## Hf₀.₅Zr₀.₅O₂:Y (Pca2₁, 6.25% cation-site substitution, 1.56% of O sites vacant for charge balance), (111) film, in-plane biaxial strain -1%, a single quasi-random Hf₁₅Zr₁₅Y₂O₆₃ configuration, best (lowest) unconstrained path found for reversing P in 32 f.u.
HSE06 on r2SCAN+rVV10 geometries results
theoretical VBM–CBM gap (at the transition state): 5.32 eV